HISS gives the As_N–F_N complex in wurtzite GaN (net spin 0 μB at charge +2 and 1 μB at charge +1, in a metastable form at charge +2) (remark: one charge is never the lowest (negative U); such values missed their lab check) an optical ionization energy (vertical) for electron detrapping from charge +1 of 2.71 eV and a vertical emission energy for recombination of a valence band hole with the defect in charge state +1 of 1.35 eV.

r2SCAN+rVV10 predicts that initially clean ZrN(100) after adsorption of 19.1 S atoms per nm² (0.84 nm² cell) (remark: a rebuilt layer, which a real surface needn't reach; the slab may be too thin) has a ⟨q_Bader⟩ before modification, surface N sites taking up 1 added S of -1.94 e, a mean Bader charge of surface N bonded to 1 added S, after modification of -1.61 e, an initial mean bond distance to back-bonded Zr neighbours, intact bonds, for surface N that takes up 1 added S of 2.310 angstrom and a mean interatomic distance along intact N–Zr back bonds in the modified surface, for surface N binding 1 added S of 2.247 angstrom.

r²SCAN gives an O atom (neighbours Ga at 1.81 Å (which has 4 O), Ga at 2.01 Å (6 O), In at 2.22 Å (3 O); 3.68 Å from the defect) at an O vacancy holding one H (charge -1; as H on metal; the missing O was bonded to 1 In and 2 Ga; nearest metals Ga at 1.6 Å, Ga at 2.0 Å, In at 2.2 Å, Ga at 3.3 Å and Ga at 3.3 Å) in amorphous In-Ga oxide (In:Ga = 1:5) (remark: such values missed their lab check; a learned potential made the glass; metals trap two of the electrons, and in HSE06 such forms are almost never as stable as charge +1; the sign means little, as η is near 1) a ¹⁷O QCC (C_Q) of -4.99 MHz and a quadrupolar asymmetry of 0.92.

RPBE//rev-vdW-DF2 gives the elementary step Al(CH3)2Cl* → Al(CH3)2* + Cl* on the Al termination of RuAl(100) at 16.7 nm⁻² O precoverage (1.07 nm² cell) (remark: the surface itself rearranges; the layer rearranges into a lower form than its reference; it may split as it lands; the layer has a lower arrangement that the search missed; counts from the reactant's rearranged layer) an activation barrier relative to the adsorbed reactant of 0.28 eV.

HSE06 on r2SCAN geometries predicts that an In atom (bonded to 5 O at 2.09 to 2.31 Å) in indium zinc oxide (amorphous, 1 In per 3 Zn) (defect-free, quenched sample 6) (remark: such values missed their lab check, which had only other elements; a learned potential made the glass) has a C_Q(¹¹⁵In) of -196 MHz.

r²SCAN predicts that an O atom (bonded to 3 In and 1 Ga; 3.84 Å from the defect) at an O vacancy (charge +2; the missing O was bonded to 3 In; nearest metals In at 2.2 Å, In at 2.3 Å, In at 2.5 Å, In at 3.4 Å and In at 3.4 Å) in indium gallium oxide (amorphous, 2 In per 1 Ga) (remark: such values missed their lab check; a learned potential made the glass) has a ¹⁷O QCC (C_Q) of -2.57 MHz and a quadrupolar asymmetry of 0.35.

PW6B95-D3(BJ)//ωB97X-D3(BJ) gives an intermediate of the gas-phase oxidative addition Ir(C2H4)(acac) + CH4 → IrH(C2H4)(acac)(CH3) (singlet, with both the old and the new bonds; acac: acetylacetonate) (remark: not checked against measurements) an enthalpy relative to the separated reactants at 298 K of -68.5 kJ/mol.

one-shot HSE06 on r2SCAN+rVV10 orbitals and geometries gives a freestanding Hf0.5Zr0.5O2 membrane with (011) faces and 8 cation layers, derived from the centrosymmetric Pbcn polymorph (indexed on a 4.9 × 5.7 × 5.2 Å cell, Hf and Zr in alternate planes, with 3 H2O taken up on each face per 38 Å² cell) (remark: not checked against measurements; sensitive to the arrangement of H) a ΔIP vs. bare film (bulk VBM reference, mean of both surfaces) of -1.23 eV.

r²SCAN predicts that sulfur trapped by the silicon vacancy in TaSi2 (P6_222, #180) (S next to 5 Ta and 7 Si, including the vacancy's formation, S taken from H2S with release of H2, removed Si referred to the pure element) (remark: not checked against measurements) has a solution energy E_sol excluding zero-point energy of 1.20 eV and a solution energy E_sol including zero-point energy of 1.12 eV.

GGA-PBEsol gives erbium-doped Hf0.5Zr0.5O2, antipolar orthorhombic phase (Pbca), 6.25% of cation sites doped, 1.56% of oxygen sites vacant as compensation (clamped to the polar phase's (001) plane at -2% biaxial strain, in its own lowest orientation, one quasi-random Hf15Zr15Er2O63 cell) (remark: not checked against measurements) a shortest lattice parameter of the pseudocubic cell of 4.948 angstrom, a bpc (apc ≤ bpc ≤ cpc) of 5.147 angstrom and a length of the longest pseudocubic cell edge of 5.255 angstrom.

r2SCAN ΔSCF predicts that an O atom (neighbours Zn at 1.94 Å (which has 5 O), Zn at 1.94 Å (4 O), In at 2.15 Å (6 O), In at 2.28 Å (5 O)) in In-Ga-Zn oxide (amorphous, 2:1:3 metal atomic ratio) (defect-free, quenched sample 4) (remark: not checked against measurements; a learned potential made the glass) has an O 1s BE shift vs. mean O BE of the defect-free film of 0.00 eV.

r2SCAN ΔSCF gives a Ga atom (with a share of the trapped electrons; neighbours O at 1.84, 1.87 and 1.98 Å; nearest metal Ga at 2.43 Å; 1.54 Å from the defect) at an O vacancy holding one H (charge -1; as H on metal; the missing O was bonded to 3 Ga; nearest metals Ga at 1.5 Å, Ga at 1.5 Å, Ga at 1.8 Å, Ga at 3.3 Å and Ga at 3.5 Å) in gallium zinc oxide (amorphous, 5 Ga per 1 Zn) (remark: not checked against measurements; a learned potential made the glass; metals trap two of the electrons; without the cell's charged background, about 0.2 eV higher per unit of positive charge) a Ga 2p BE shift vs. mean Ga BE of the defect-free film of -0.41 eV.